Simulation summary

| Formula | Symmetry | Case | Method | Remark | Photon energy at which absorption reaches 1 per μm [eV] |
|---|---|---|---|---|---|
| Cs₂Se₂O₇ | No. 1 | gap: HSE06, wavelength: 589, thickness: 500 | r2SCAN with independent particles and HSE06's gap, where absorption reaches 1 per μm | 0.68 eV above the gap | 6.12 |
| InGaS₃ | No. 36 | gap: G0W0, wavelength: 589, thickness: 500 | r2SCAN with independent particles and G0W0's gap, where absorption reaches 1 per μm | by direct transitions alone, 0.20 eV above the indirect gap | 3.22 |
| BaTiS₃ | No. 9 | gap: own, wavelength: 589, thickness: 500 | r2SCAN with independent particles and r2SCANh's gap, where absorption reaches 1 per μm | 0.37 eV above the gap | 1.60 |
| wurtzite MgTe | - | gap: G0W0, wavelength: 589, thickness: 500 | r2SCAN+rVV10 with independent particles and G0W0's gap, where absorption reaches 1 per μm | - | 4.16 |